formula & system & functional & remark & activation energy from the adsorbed reactant [eV] \\
\hline
Rh(acac)(CO)$_2$* → Rh(CH$_3$C(O)CHC(CH$_2$)O)(CO)$_2$* + H* on Rh(211) with an O precoverage of 7.9 per nm² & 1.78 nm² cell, acac: acetylacetonate & rev-vdW-DF2 & this method missed its lab check on clean surfaces' barriers; the surface itself rearranges; the layer rearranges into a higher form than its reference, and a lower one may exist & 0.97 \\
reaction Ir(MeCp)(cod)* → Ir(cod)* + (MeCp)* on Ir(211) precovered with 7.7 NH per nm² & 1.82 nm² cell, cod: 1,5-cyclooctadiene & rev-vdW-DF2 & this method missed its lab check on clean surfaces' barriers & 0.75 \\